Computed values

Calculations on triclinic C9H10N4O3 (P-1) with r2SCAN+rVV10 yield a mean electron effective mass of 5.80 electron masses. With r²SCAN, we obtain for YPd4CuZn2 (R-3m) an absorption of a small sphere in water (400 to 700 nm) of 21 μm²/μm³ and an absorption of a small sphere in water (700 to 1350 nm) of 5.0 μm²/μm³. With r²SCAN, we obtain for PrCuIn (P-62m) (remark: metallic, and in good metals electrons carry most of the heat) an electronic thermal conductivity by Wiedemann Franz at 300 K of 11 W/(m K), a bulk over shear modulus of 2.36, a longitudinal sound speed of 3.83 km/s, a transverse sound speed of 1.99 km/s, a mean sound speed of 2.23 km/s, a Debye temperature of 234 K and a minimum lattice thermal conductivity of 0.54 W/(m K). With r2SCAN+rVV10, we obtain for orthorhombic SrLa2Se4 (Cmcm) a quadrupole coupling size (La) of 25.2 MHz and a highest NQR line (La) of 5.31 MHz. Calculations on cubic BaSrPd4 (F-43m) with r²SCAN yield a bulk modulus of 85 GPa. With r²SCAN, we obtain for LaPmO2Cl2 (P4mm) an electron mass (in the ab plane) of 0.67 m_e and an electron mass (along c) of 1.3 m_e. Calculations on trigonal Sc9Al3N2 (P-3m1) with r²SCAN yield a magnetisation of 0.082 T and a spin polarisation at Fermi level of 37 %. Calculations on tetragonal Ca2Rh5InGa2 (P4/mbm) with r²SCAN yield a mean Bader basin volume (Ca) of 12.6 Å³, a mean Bader basin volume (Rh) of 20.8 Å³, a mean Bader basin volume (In) of 16.7 Å³ and a mean Bader basin volume (Ga) of 12.4 Å³. Calculations on Sc4AuGa3 (P4/mmm) with r²SCAN yield a volume of 18.9 Å³ per atom. With r²SCAN, we obtain for orthorhombic ScPdPt (Cmcm) a states at Fermi level with spin-orbit coupling of 0.39 per eV per atom. Calculations on monoclinic IrAsS4 (C2/m) with r2SCAN+rVV10 yield an electron mass (at 3° from the normal to the bc plane) of 1.1 m_e and an electron mass (across that direction) of 0.18 m_e. Calculations on alluaudite-like Na3In2(PO4)3 with r²SCAN yield an electrons per atom (filled shells, O 2p) of 5.0 and a band centre from the valence band top (filled shells, O 2p) of -2.46 eV. With r²SCAN, we obtain for Ti3NiPt2GaAl2 (Amm2) a bulk modulus of 168 GPa. With r2SCAN+rVV10, we obtain for triclinic C18H26N4NiO4 (P-1) a net magnetic moment of 0.04 μB per atom. With r2SCAN+U, we obtain for CaEuV2O6 (Pmn21) a formation energy of -2.99 eV per atom. With r²SCAN, we obtain for orthorhombic La3Si5 (Cmcm) a bulk modulus of 78 GPa. Calculations on monoclinic VSb2F8 (C2/c) with r2SCAN+U shifted to the HSE06 gap yield a refractive index at long wavelengths of 1.55, an electronic permittivity of 2.41, a refractive index at 589 nm of 1.58, a birefringence at long wavelengths of 0.028, a birefringence at 589 nm of 0.030 and a Abbe number of 30. With r²SCAN, we obtain for Li5PS4Cl2 (Amm2) a nearest neighbours (P–S) of 2.05 Å and a nearest neighbours (Li–Cl) of 2.31 Å. With r²SCAN, we obtain for tetragonal Sc2Rh5InGe2 (P4/mbm) a unscreened plasma energy of free electrons of 3.12 eV, a least unscreened plasma energy over polarisations of 1.48 eV, a lowest plasmon of 12.82 eV, a sunlight absorbed by an opaque piece of 44 %, a daylight through a 10 nm film of 25 % and a width of hyperbolic range of 0.00 eV. With r²SCAN, we obtain for orthorhombic CaYAuSi3 (Fmmm) a permittivity at 633 nm (ε1) of 12 and a permittivity at 633 nm (ε2) of 15. Calculations on monoclinic SrAgSbTe3 (P2_1/m) with r2SCAN+rVV10 yield a volume of 31.4 Å³ per atom. With r²SCAN, we obtain for Ti2MnPt (P4/mmm) a resistivity times mean free path along worst axis of 9.79 ×10⁻¹⁶ Ω m² and a spin polarisation of current of 35 %. With r2SCAN+rVV10, we obtain for monoclinic Ba2GaAsN (P2_1/m) a mean Bader basin volume (Ba) of 28.3 Å³, a mean Bader basin volume (Ga) of 18.7 Å³, a mean Bader basin volume (As) of 36.4 Å³ and a mean Bader basin volume (N) of 18.1 Å³. Calculations on SrZnSi (P-6m2) with r²SCAN yield a mean interband ε2 from 800 to 2500 nm of 8.5.